First-principles data

Ti2GeTc3O12 in No. 109
functional: r2SCAN+U
largest atomic magnetic moment: 1.59 μ_B
saturation magnetisation μ_0M_s: 0.00 T

HfCu2O5 in No. 12
functional: r2SCAN
volume per atom: 14.4 Å3/atom

IrNbAlTe5 in No. 11
functional: r2SCAN+rVV10
remark: the magnetic order is undecided
magnetization M: 0.00 Bohr magnetons per atom

MnCr2As2 in No. 137
functional: r2SCAN+rVV10
magnetization M: 0.00 Bohr magnetons per atom

RbLiN2O6 in No. 115
functional: r2SCAN
volume per atom: 22.4 Å3/atom

BiKO2 in No. 43
functional: optB86b-vdW
E_form: -1.49 eV per atom

Ga5Ge2Bi in No. 166
functional: r2SCAN
mass density: 6.99 g cm⁻³
decomposition energy (negative if stable): 169 meV per atom
crystal binding energy relative to isolated atoms: 2.87 eV per atom
total density of states (TDOS) at E_F: 0.43 per eV per atom

GaZnPO in No. 186
functional: r2SCAN+rVV10
E_form: -0.91 eV per atom

BiGaO2 in P-1
functional: r2SCAN+rVV10
mass density: 7.74 g cm⁻³
decomposition energy (negative if stable): 83 meV per atom
crystal binding energy relative to isolated atoms: 4.37 eV per atom
total density of states (TDOS) at E_F: 0.00 per eV per atom

Y4B in No. 11
functional: r2SCAN
remark: the magnetic order is undecided
largest atomic magnetic moment: 0.42 μ_B
saturation magnetisation μ_0M_s: 0.12 T
unsigned degree of spin polarisation at E_F: 13 %
energy advantage of parallel spin alignment over the best alternative arrangement: 1 meV per magnetic atom

BiRuF7 in C2/m
functional: r2SCAN+rVV10
mass density: 6.34 g cm⁻³
decomposition energy (negative if stable): 61 meV per atom
crystal binding energy relative to isolated atoms: 3.92 eV per atom

Gd2CrNiSi4 in Pmmn, (101) surface
functional: r2SCAN
surface energy σ: 1.63 J m-2

Fe(OH)3·H2O in R3
functional: r2SCAN+U+rVV10
mass density: 2.63 g cm⁻³

Cr2YSe4 in No. 141
functional: r2SCAN
mass density: 5.43 g cm⁻³
decomposition energy (negative if stable): 131 meV per atom
crystal binding energy relative to isolated atoms: 4.20 eV per atom
total density of states (TDOS) at E_F: 0.62 per eV per atom

SnMgLu6O12 in No. 205, no spin
functional: HSE06
E_form: -3.25 eV per atom

Mn3Cd2O8 in No. 12
functional: r2SCAN+U
calculated VBM–CBM gap: 1.80 eV